Simulation summary

| Crystal | Case | Functional | Remark | Trap energy ET − EV for the +4/+3 transition, with respect to the a-InGaZnO₄ valence band [eV] |
|---|---|---|---|---|
| C on O's site with added H near the interface of amorphous SiO₂ on amorphous InGaZnO₄ (model 2) | 1.7 Å into the amorphous SiO2 from interface 1 | r2SCAN meta-GGA | one site in one model; a metastable level in HSE06; the passivant doesn't stay bonded at the defect; includes a wider rearrangement of the stack; an unsure charge correction; the same calculation in HSE06 missed its lab check | 1.03 |